Calculated properties

SrSn3Te3Se (space group Amm2)
functional: PET-OMAD-S (machine-learned potential)
heat of formation: -0.67 eV atom⁻¹

Ca2Zn4S2TeSe3 (space group C2)
functional: DFT-LDA
remark: doubtful: it includes the strain energy of another functional's geometry
heat of formation: -0.98 eV atom⁻¹

Nb6Pt3CuNi2 (space group C2/m)
functional: DFT-LDA
remark: doubtful: it includes the strain energy of another functional's geometry
heat of formation: -0.37 eV atom⁻¹

AuInSn2 (space group P4/mmm)
functional: PET-OMat-S (machine-learned potential)
heat of formation: -0.08 eV atom⁻¹

SrCu2Sn2 (space group C2/m)
functional: GGA-PBEsol
heat of formation: -0.38 eV atom⁻¹

Sr2IrCd (space group Cm)
functional: optB88-vdW
heat of formation: -0.23 eV atom⁻¹

In2Ga3P2Sb3 (space group R3m)
functional: HSE
remark: doubtful: it includes the strain energy of another functional's geometry
heat of formation: -0.23 eV atom⁻¹

Ti3Se2 (space group I4/mmm)
functional: HSE
remark: doubtful: it includes the strain energy of another functional's geometry
heat of formation: -1.04 eV atom⁻¹